When In2Ga2AlAs2P3 (space group Cm) is calculated with MACE-MPA-0+D3(BJ) (machine-learned potential), the ΔE$_{f}$ is -0.32 eV atom⁻¹.

We ran MACE-MPA-0 (machine-learned potential) on Ga$_{4}$AlSb$_{4}$As (space group I-4m2) and found that its ΔE$_{f}$ is -0.19 eV atom⁻¹.